Computed values

compound, functional, AMSET hole drift mobility at T = 300 K [cm²/Vs], "p-type PF_max (AMSET, 300 K) [μW/(cm K²)]", "S (AMSET, p = 10¹⁹ cm⁻³, T = 300 K) [μV K⁻¹]", "figure of merit zT at 300 K and optimal hole doping, using an assumed value of κ_l", hole mobility μ_h at 300 K along the second-highest-mobility axis (AMSET) [cm²/Vs], Fröhlich scattering rate for holes in the pristine material at 300 K [per ps]
CaAl2Si2-type BaCd2As2, "AMSET without the carriers' screening of phonons (r2SCAN's bands fitted to HSE06's, with spin-orbit coupling)", 112, 7.5, 205, 0.17, 137, 45.2